First-principles data

crystal & case & functional & remark & result \\
\hline
one O atom on free-standing monolayer h-BN with a single B vacancy whose 3 rim atoms are replaced by O & at the transition state for passing through & r2SCAN+rVV10 & bonds of the sheet break open; changing places with one of the sheet's atoms may be far easier & theoretical band gap at Γ for a periodic sheet of 71 atoms 4.75 eV \\
one Si atom on free-standing monolayer 1H-WS2 with one S vacancy in the upper face & where it lands from below & HSE06-D3(BJ) on r2SCAN+rVV10 geometries & - & theoretical band gap at Γ for a periodic sheet of 80 atoms 1.04 eV \\
one H2 molecule on free-standing monolayer 1H-MoSe2 with O in place of one Se of the upper face & in its physisorption well on the upper side & HSE06-D3(BJ) on r2SCAN+rVV10 geometries & - & theoretical band gap at Γ for a periodic sheet of 81 atoms 1.89 eV \\
one S atom on free-standing monolayer 1H-MoS2 with O in place of one S of the upper face & where it lands from below & HSE06-D3(BJ) on r2SCAN+rVV10 geometries & - & theoretical band gap at Γ for a periodic sheet of 81 atoms 2.11 eV \\
isolated CH$_4$ molecule on free-standing 1L h-BN with an 16-atom pyrene-type pore whose 10 rim atoms are each bonded to one H & the relaxed defect's two sides differ, and one is called the upper, at the transition state for passing through & r2SCAN+rVV10 & the top lies outside the opening, and another way may avoid it & theoretical band gap at Γ for a periodic sheet of 122 atoms 5.06 eV \\